| Compound | System | Theory | Remark | Result |
|---|---|---|---|---|
| Si-O bond cleavage in Si(OH)F2-OH by HF2⁻ in aqueous solution | 3 further explicit waters, etchant at 1 mol/L, associative path | DLPNO-CCSD(T)/CBS//B3LYP-D4 plus ωB97M-V/SMD solvation | this method missed its lab check | Gibbs energy of the third transition state relative to the separated reactants (Si-O breaks, 25 °C) 20.4 kJ/mol; Gibbs energy of the product complex relative to the separated reactants (25 °C) -25.7 kJ/mol |
| the aqueous cleavage of the Si-N bond of SiF3-N(SiH3)2 (a cluster model of silicon nitride) by acid hydrolysis with H3O⁺ | 2 further explicit waters, etchant at 1 mol/L, associative path | LC-ωPBE-D3(BJ)/SMD//B3LYP-D4 | this method missed its lab check; in ωB97M-V/SMD it lies below a neighboring minimum, so is no barrier from that side | Gibbs energy of the third transition state relative to the separated reactants (H transfer, 25 °C) 29.8 kJ/mol |
| Si-N bond breaking by aqueous N(CH3)4⁺/OH⁻ etchant in the Si nitride model cluster Si(NH2)(OH)2-NH2 | 3 further explicit waters, etchant at 1 mol/L, its parts already together, associative path | PBE0-D3(BJ)/SMD//B3LYP-D4 | this method missed its lab check; in ωB97M-V/SMD it lies below a neighboring minimum, so is no barrier from that side | Gibbs energy of the third transition state relative to the separated reactants (Si-N breaks and H transfer, 25 °C) 9.3 kJ/mol |
| H2SO4-mediated Zr–O bond scission in the ZrO2 model cluster Zr(OH)3-OZr(OH)3 in water | 3 further explicit waters, etchant at 1 mol/L, its parts already together, a path on which the metal first binds the new group | LC-ωPBE-D3(BJ)/SMD//B3LYP-D4 | this method missed its lab check; in ωB97M-V/SMD it lies below a neighboring minimum, so is no barrier from that side; includes the metal's uptake of water; the metal may hold too few waters; forms with a further bridge, which can be much lower, were left out | Gibbs energy of the third transition state relative to the separated reactants (H transfer, 25 °C) -127.9 kJ/mol |
| the aqueous cleavage of the Si-N bond of Si(OH)3-NHSiH3 (a cluster model of silicon nitride) by F⁻ | 2 further explicit waters, etchant at 1 mol/L, associative path | ωB97M-V/C-PCM//B3LYP-D4 | this method missed its lab check; in ωB97M-V/SMD it lies below a neighboring minimum, so is no barrier from that side | Gibbs energy of the third transition state relative to the separated reactants (H transfer, 25 °C) 51.4 kJ/mol; Gibbs energy of the fourth transition state relative to the separated reactants (Si-N breaks, 25 °C) 35.8 kJ/mol |
| wet-etch cleavage of the B–N linkage in B(NH2)2–NHB(NH2)2 by HF together with H3O⁺ in aqueous solution, a cluster model for boron nitride | 3 further explicit waters, etchant at 1 mol/L, its parts already together, associative path | PBE0-D3(BJ)/SMD//B3LYP-D4 | this method missed its lab check; in ωB97M-V/SMD it lies below a neighboring minimum, so is no barrier from that side | Gibbs energy of the third transition state relative to the separated reactants (H transfer, 25 °C) -63.9 kJ/mol; Gibbs energy of the fourth transition state relative to the separated reactants (H transfer, 25 °C) -66.0 kJ/mol |
| HCl-mediated Ga–Sb bond scission in the GaSb model cluster GaCl2(H2O)-SbH2 in water | 3 further explicit waters, etchant at 1 mol/L, its parts already together, a path on which the metal first binds the new group | PBE0-D3(BJ)/SMD//B3LYP-D4 | this method missed its lab check; the vibrations don't confirm a saddle; includes the metal's uptake of water; the metal may hold too few waters | Gibbs energy of the third transition state relative to the separated reactants (Ga-Sb breaks, 25 °C) 48.4 kJ/mol |
| the aqueous cleavage of the Si-O bond of Si(OSiH3)(OH)F-OSiH3 (a cluster model of SiO2) by water (helped by H3PO4) | 3 further explicit waters, etchant at 1 mol/L, associative path | ωB97M-V/SMD//B3LYP-D4 | this method missed its lab check | Gibbs energy of the third transition state relative to the separated reactants (H transfer, 25 °C) 55.8 kJ/mol |